Task: estimate the r2SCAN+rVV10 result for C2H2O4 in P21/c, monoclinic.
Answer: field gradient Vzz (C) 3.61 ×10²¹ V/m², field gradient's asymmetry (C) 0.62, field gradient Vzz (H) 2.29 ×10²¹ V/m², field gradient's asymmetry (H) 0.17, quadrupole coupling size (H) 0.159 MHz and highest NQR line (H) 0.126 MHz

Q: What does DFT-r2SCAN give for TiNbMnRu in P4mm?
A: The field gradient Vzz (Ru) is -0.31 ×10²¹ V/m², the field gradient's asymmetry (Ru) is 0.00, the quadrupole coupling size (Ru) is 3.47 MHz and the highest NQR line (Ru) is 1.04 MHz.

Q: What does r2SCAN+rVV10 give for Sr3LaY3Te8 in R-3m, rhombohedral?
A: The field gradient Vzz (Sr) is 0.93 ×10²¹ V/m², the field gradient's asymmetry (Sr) is 0.26, the quadrupole coupling size (Sr) is 6.85 MHz, the highest NQR line (Sr) is 1.14 MHz, the field gradient Vzz (La) is 0.43 ×10²¹ V/m² and the field gradient's asymmetry (La) is 0.00.

Task: estimate the DFT-r2SCAN result for Ca2NiIrSb2 in Ibam, orthorhombic.
Answer: field gradient Vzz (Ca) -1.38 ×10²¹ V/m², field gradient's asymmetry (Ca) 0.36, quadrupole coupling size (Ca) 1.36 MHz, highest NQR line (Ca) 0.288 MHz, field gradient Vzz (Ni) 4.00 ×10²¹ V/m² and field gradient's asymmetry (Ni) 0.44

Q: What does r2SCAN+rVV10 give for CsRbAs2S4 in C2, monoclinic?
A: The field gradient Vzz (Cs) is 7.82 ×10²¹ V/m², the field gradient's asymmetry (Cs) is 0.84, the quadrupole coupling size (Cs) is 0.648 MHz, the highest NQR line (Cs) is 0.129 MHz, the field gradient Vzz (Rb) is 3.41 ×10²¹ V/m² and the field gradient's asymmetry (Rb) is 0.79.

Task: estimate the r2SCAN+rVV10 result for Sn2GeF8 in C2/m.
Answer: field gradient Vzz (Sn) -23.4 ×10²¹ V/m², field gradient's asymmetry (Sn) 0.20, field gradient Vzz (Ge) -1.72 ×10²¹ V/m², field gradient's asymmetry (Ge) 0.18, quadrupole coupling size (Ge) 8.15 MHz and highest NQR line (Ge) 1.35 MHz

Q: What does DFT-r2SCAN give for YZrRu2 in P4/mmm, tetragonal?
A: The field gradient Vzz (Ru) is 0.59 ×10²¹ V/m², the field gradient's asymmetry (Ru) is 0.00, the quadrupole coupling size (Ru) is 6.55 MHz and the highest NQR line (Ru) is 1.96 MHz.

Q: What does DFT-r2SCAN give for La3Pt2Ag2Ge4 in Immm?
A: The field gradient Vzz (Ag) is -2.40 ×10²¹ V/m² and the field gradient's asymmetry (Ag) is 0.75.

Q: What does DFT-r2SCAN give for RaLa2PdO5 in P4/mbm?
A: The field gradient Vzz (Ra) is -15.2 ×10²¹ V/m², the field gradient's asymmetry (Ra) is 0.00, the field gradient Vzz (La) is 9.48 ×10²¹ V/m², the field gradient's asymmetry (La) is 0.19, the quadrupole coupling size (La) is 47.2 MHz and the highest NQR line (La) is 10.1 MHz.

Q: What does DFT-r2SCAN give for TlFeVS3 in P21/m, monoclinic?
A: The field gradient Vzz (Tl) is 15.1 ×10²¹ V/m², the field gradient's asymmetry (Tl) is 0.57, the field gradient Vzz (Fe) is -8.52 ×10²¹ V/m², the field gradient's asymmetry (Fe) is 0.39, the field gradient Vzz (V) is 3.04 ×10²¹ V/m² and the field gradient's asymmetry (V) is 0.64.

Task: estimate the DFT-r2SCAN result for YAu9Zn3 in C2/m, monoclinic.
Answer: field gradient Vzz (Y) 1.34 ×10²¹ V/m² and field gradient's asymmetry (Y) 0.49

Task: estimate the DFT-r2SCAN result for SrZn2Ge2 in I4/mmm, tetragonal.
Answer: field gradient Vzz (Sr) 1.39 ×10²¹ V/m², field gradient's asymmetry (Sr) 0.00, quadrupole coupling size (Sr) 10.3 MHz, highest NQR line (Sr) 1.71 MHz, field gradient Vzz (Zn) -3.08 ×10²¹ V/m² and field gradient's asymmetry (Zn) 0.00

Task: estimate the DFT-r2SCAN result for TaGa2Al in I-4m2, tetragonal.
Answer: field gradient Vzz (Ta) -19.5 ×10²¹ V/m², field gradient's asymmetry (Ta) 0.00, quadrupole coupling size (Ta) 1496 MHz, highest NQR line (Ta) 321 MHz, field gradient Vzz (Al) -1.12 ×10²¹ V/m² and field gradient's asymmetry (Al) 0.00

Q: What does r2SCAN+U+rVV10 give for Tl2MoOF5 in I4mm?
A: The field gradient Vzz (Tl) is -0.81 ×10²¹ V/m², the field gradient's asymmetry (Tl) is 0.19, the field gradient Vzz (Mo) is -1.79 ×10²¹ V/m², the field gradient's asymmetry (Mo) is 0.00, the quadrupole coupling size (Mo) is 0.951 MHz and the highest NQR line (Mo) is 0.285 MHz.

Task: estimate the DFT-r2SCAN result for CsAgPtF6 in P312.
Answer: field gradient Vzz (F) 20.4 ×10²¹ V/m² and field gradient's asymmetry (F) 0.20

Q: What does DFT-r2SCAN give for Cs3RhH6 in Fm-3m, cubic?
A: The field gradient Vzz (Rh) is 0.00 ×10²¹ V/m², the field gradient Vzz (H) is 1.14 ×10²¹ V/m², the field gradient's asymmetry (H) is 0.00, the quadrupole coupling size (H) is 0.079 MHz and the highest NQR line (H) is 0.059 MHz.

Q: What does DFT-r2SCAN give for Ca2RuIr3Si4 in P-4m2, tetragonal?
A: The field gradient Vzz (Ca) is 0.45 ×10²¹ V/m², the field gradient's asymmetry (Ca) is 0.01, the quadrupole coupling size (Ca) is 0.443 MHz, the highest NQR line (Ca) is 0.095 MHz, the field gradient Vzz (Ru) is 10.1 ×10²¹ V/m² and the field gradient's asymmetry (Ru) is 0.00.

Q: What does r2SCAN+rVV10 give for Au2Se in Pn-3m, cubic?
A: The field gradient Vzz (Se) is 0.00 ×10²¹ V/m².

Task: estimate the DFT-r2SCAN result for Ta2FeCo3 in R-3m, rhombohedral.
Answer: field gradient Vzz (Ta) -0.22 ×10²¹ V/m², field gradient's asymmetry (Ta) 0.00, quadrupole coupling size (Ta) 16.9 MHz, highest NQR line (Ta) 3.62 MHz, field gradient Vzz (Fe) -0.55 ×10²¹ V/m² and field gradient's asymmetry (Fe) 0.00

Task: estimate the DFT-r2SCAN result for Sc4Co2Ni in R-3m, rhombohedral.
Answer: field gradient Vzz (Co) -0.36 ×10²¹ V/m², field gradient's asymmetry (Co) 0.09, quadrupole coupling size (Co) 3.67 MHz, highest NQR line (Co) 0.785 MHz, field gradient Vzz (Ni) -0.99 ×10²¹ V/m² and field gradient's asymmetry (Ni) 0.33

Q: What does DFT-r2SCAN give for MgTiPt14 in P4/mmm, tetragonal?
A: The field gradient Vzz (Mg) is -0.27 ×10²¹ V/m², the field gradient's asymmetry (Mg) is 0.00, the quadrupole coupling size (Mg) is 1.30 MHz, the highest NQR line (Mg) is 0.389 MHz, the field gradient Vzz (Ti) is -1.60 ×10²¹ V/m² and the field gradient's asymmetry (Ti) is 0.00.

Q: What does DFT-r2SCAN give for Hf2TiAl in Pmma, orthorhombic?
A: The field gradient Vzz (Ti) is 1.55 ×10²¹ V/m², the field gradient's asymmetry (Ti) is 0.75, the quadrupole coupling size (Ti) is 9.26 MHz, the highest NQR line (Ti) is 1.87 MHz, the field gradient Vzz (Al) is 1.92 ×10²¹ V/m² and the field gradient's asymmetry (Al) is 0.39.

Q: What does DFT-r2SCAN give for Ba3Pt2Ga2 in Immm, orthorhombic?
A: The field gradient Vzz (Ga) is 4.58 ×10²¹ V/m², the field gradient's asymmetry (Ga) is 0.10, the quadrupole coupling size (Ga) is 18.9 MHz and the highest NQR line (Ga) is 9.49 MHz.

Task: estimate the DFT-r2SCAN result for TaNbPtAu in P4mm, tetragonal.
Answer: field gradient Vzz (Ta) 6.33 ×10²¹ V/m², field gradient's asymmetry (Ta) 0.00, quadrupole coupling size (Ta) 486 MHz, highest NQR line (Ta) 104 MHz, field gradient Vzz (Nb) 0.77 ×10²¹ V/m² and field gradient's asymmetry (Nb) 0.00